First-principles data

tetragonal Al3P2Sb (I-4m2, No. 119)
functional: SOGGA
volume per atom: 22.9 Å³ per atom

hexagonal SrCdSi (P63/mmc, No. 194), in the unit cell of SrZnSi
functional: PBEsol
lowest Γ-point phonon frequency excluding acoustic modes (imaginary reported as negative): 61.55 cm-1

hexagonal Al5C3N (P63mc, No. 186)
functional: PBEsol
lowest Γ-point phonon frequency excluding acoustic modes (imaginary reported as negative): 80.50 cm-1
average electronic part of the relative permittivity: 7.266
zero-frequency electronic refractive index (directional average): 2.696

trigonal Ti5VCN5 (P3m1, No. 156)
functional: HSE06
calculated energy band gap: 0.00 eV

MgScRh4 (F-43m)
functional: PBEsol
volume per atom: 15.7 Å³ per atom

monoclinic CsRb3I8 (Cm, No. 8)
functional: PBEsol
ΔE_f: -1.23 eV atom⁻¹

chalcopyrite CuGaTe2, uniaxial [001] strain of +1.5%
functional: optB88-vdW
strain-induced change in total energy: 1.355 meV atom⁻¹
uniaxial stress (+ tensile, − compressive): 0.622 GPa

monoclinic Cs5H3F2 (C2/m, No. 12), +2.4% biaxial strain parallel to (001)
functional: r2SCAN+D4
strain-induced change in total energy: 2.950 meV atom⁻¹
mean biaxial stress (tension positive): 0.651 GPa

monoclinic Ga4SeS3 (Cm, No. 8)
functional: SCAN+rVV10
calculated energy band gap: 1.73 eV

tetragonal AgPbTeF (P4/nmm, No. 129)
functional: PBEsol
remark: doubtful
directional harmonic mean hole mass ⟨1/m_h*⟩⁻¹: 0.559 m₀

monoclinic Lu3AlC2F4 (Cm, No. 8)
functional: r2SCAN
electron effective mass m*: 0.68 m₀

Ag2ZnSnS4 (I-42m), +0.5% biaxial strain in the (110) plane
functional: RS-DDH
calculated direct band gap: 1.424 eV

hexagonal MoCu2 (P6/mmm, No. 191)
functional: PBEsol
volume per atom: 12.6 Å³ per atom

delafossite CuAlO2 (R-3m, No. 166), +1% biaxial strain parallel to (10-10)
functional: r2SCAN
calculated direct band gap: 2.877 eV

rhombohedral Sr2Y (R-3m, No. 166), in the unit cell of Sr2Ca
functional: OFR2
calculated energy band gap: 0.00 eV

barium monoferrite (BaFe2S4)
functional: HSE03
remark: without LO-TO splitting
top zone-centre optical mode: 396 cm-1

cubic CuAgZnIn (F-43m, No. 216)
functional: PBEsol
lowest Γ-point phonon frequency excluding acoustic modes (imaginary reported as negative): 97.09 cm-1

Cs2SrMnBr6 (Fm-3m)
functional: PBEsol
volume per atom: 34.8 Å³ per atom

orthorhombic In4As3Bi (Amm2, No. 38)
functional: PET-OMAD-S (machine-learned potential)
volume per atom: 30.5 Å³ per atom

tetragonal Au2HgSnTe4 (I-42m, No. 121)
functional: r2SCAN
ΔE_f: -0.12 eV atom⁻¹

monoclinic Sr2CAs2ClBr (Cm, No. 8), uniaxial [010] strain of -1.5%
functional: LDA
calculated energy band gap: 1.28 eV

monoclinic InAuI2 (C2/m, No. 12), +1% strain along [100], no Poisson relaxation
functional: B1WC
calculated energy band gap: 1.17 eV

hexagonal Ta4ZrVN6 (P-6, No. 174)
functional: rMS-RPBEl
near-Fermi-level density of states (DOS, window half-width ≈ 0.4 eV): 0.167 states/eV per atom

tetragonal Zr2Sn (I4/mmm, No. 139)
functional: HSE06
near-Fermi-level density of states (DOS, window half-width ≈ 0.2 eV): 0.371 states/eV per atom
average electron speed at the Fermi level: 3.428 10⁵ m/s